Computed values

Co2Si [Pnma, no. 62], Si randomly substituted for Co, 12.0 per 100 lattice sites, i.e. 18% of the Co sublattice, ferromagnetic initialization by DFT (PBEsol) (remark: a cell changed shape, which a film might not allow) -> shortest distance from Si to the nearest Si 2.31 Å, shortest distance from Si to the nearest Co 2.16 Å, shortest distance from Co to the nearest Co 2.39 Å